At the MGGAC level, a (110) slab of tetragonal Au2HfZr3 (P4mm) (6.9 Å thick) shows a D(E) averaged from about 0.2 eV below to about 0.2 eV above EF of 1.389 states/eV per atom.
At the PBEsol level, cubic CrIrTi2 (Fm-3m) shows a D(E) averaged from about 0.2 eV below to about 0.2 eV above EF of 0.841 states/eV per atom, an avg. Fermi velocity vF of 3.339 10⁵ m/s, a spin polarization near EF of -38.39 % and a max. atomic spin moment ms of 0.761 μB.
At the r2SCAN level, the (11-20) surface of ScZrN2 (R-3m) (8.0 Å film) (remark: doubtful) shows a D(E) averaged from about 0.2 eV below to about 0.2 eV above EF of 0.366 states/eV per atom.
According to r2SCAN, NbMnFeAl (F-43m) has a D(E) averaged from about 0.2 eV below to about 0.2 eV above EF of 0.789 states/eV per atom, an avg. Fermi velocity vF of 2.574 10⁵ m/s, a spin polarization near EF of -10.25 % and a max. atomic spin moment ms of 2.930 μB.
At the BEEF-vdW level, a film with its surfaces parallel to the (11-20) planes of HfN (hafnium mononitride) (thickness ~8 Å, Mo replacing the outermost Hf atoms) shows a D(E) averaged from about 0.2 eV below to about 0.2 eV above EF of 0.498 states/eV per atom.
At the BEEF-vdW level, a (100) slab of orthorhombic NiScSi3 (Cmmm) (7.6 Å thick) shows a D(E) averaged from about 0.2 eV below to about 0.2 eV above EF of 0.484 states/eV per atom.
According to LDA (VWN), hexagonal InZr2 (P63/mmc) has a D(E) averaged from about 0.2 eV below to about 0.2 eV above EF of 1.126 states/eV per atom.
At the HSE06 level, the (100) surface of NbVB (I4/mmm) (4.9 Å film) shows a D(E) averaged from about 0.2 eV below to about 0.2 eV above EF of 0.716 states/eV per atom.